First-principles data

| formula | symmetry | system | theory | result |
|---|---|---|---|---|
| cubic Al1 F6 Li1 Rb2 | Fm-3m, #225 | - | DFT (PBE) | ρ 3.79 g/cc; energy above the convex hull of competing phases 17 meV/atom; cohesive energy 4.51 eV per atom |
| monoclinic F3 O1 Ru1 | Cc, #9 | - | r2SCAN meta-GGA | largest atom-resolved magnetic moment 1.16 μ_B; magnetic polarization J 0.00 T; energy of the lowest non-ferromagnetic order relative to the ferromagnetic state -227 meV per magnetic atom |
| rhombohedral Fe1 O6 Sb1 Ti1 | R3, #146 | - | r2SCAN+U | enthalpy of formation -2.11 eV per atom |
| tetragonal Cs1 Os2 P2 | I4/mmm, #139 | spin-paired calculation | r2SCAN meta-GGA | enthalpy of formation -0.47 eV per atom |
| CsAl2I7 | I41md | - | DFT (PBE) | volume 164.4 Å³/atom |
| KNa(NO3)2 | Cc | - | r2SCANh | enthalpy of formation -1.00 eV per atom |
| CI4 | I-42m | - | r2SCAN+D4 | total magnetic moment per atom 0.00 μB/atom |
| trigonal N1 Zr2 | P-3m1, #164 | - | r2SCAN meta-GGA | total magnetic moment per atom 0.18 μB/atom |
| C-type aluminum metaphosphate | Cc, #9 | - | r2SCAN+rVV10 | lowest optical phonon frequency ω$_{opt}$(Γ) 62 cm-1; highest zone-centre phonon wavenumber with the longitudinal-optical (LO) correction 1358 cm-1 |
| monoclinic Cu2 Gd1 Pt1 Zn2 | Cm, #8 | - | r2SCAN+rVV10 | volume 15.6 Å³/atom |
| ZnWMoO7 | P21/m | - | r2SCAN meta-GGA | total magnetic moment per atom 0.00 μB/atom |
| monoclinic Co1 F6 Sc1 | C2, #5 | - | r2SCAN+U | volume 13.4 Å³/atom |